Compound  Space group  Theory  Result
AgCl₈H₂Pb  P-1  r²SCAN+rVV10  d_NN(H–Cl) 1.30 Å; d_NN(Ag–Cl) 2.48 Å; d_NN(Pb–Cl) 2.49 Å
RbInSiO4  P31c  r2SCAN  d_NN(Si–O) 1.62 Å; d_NN(In–O) 2.03 Å; d_NN(Rb–O) 3.01 Å
CaLa₂Rh  P6₃/mmc  r2SCAN  d_NN(La–Rh) 2.86 Å; nearest-neighbour spacing d(Ca–Ca) 4.11 Å
In₃SbTi₁₂  Pmmm  r2SCAN  nearest-neighbour spacing d(Ti–Ti) 2.60 Å; d_NN(Ti–In) 2.92 Å; d_NN(Ti–Sb) 2.92 Å
CaLuCuSe2S  Cmcm  r2SCAN  d_NN(Cu–S) 2.35 Å; d_NN(Cu–Se) 2.44 Å; d_NN(Lu–S) 2.73 Å; d_NN(Ca–S) 2.88 Å
Ag₃Cl₇Re  Cm  r²SCAN+rVV10  d_NN(Re–Cl) 2.30 Å; d_NN(Ag–Cl) 2.46 Å
In₅Pd₆Zn  Immm  r2SCAN  d_NN(Pd–Zn) 2.69 Å; d_NN(Pd–In) 2.75 Å
Y4PdTeSe2  P2/m  r²SCAN+rVV10  d_NN(Y–Se) 2.83 Å; d_NN(Y–Pd) 2.84 Å; d_NN(Y–Te) 3.02 Å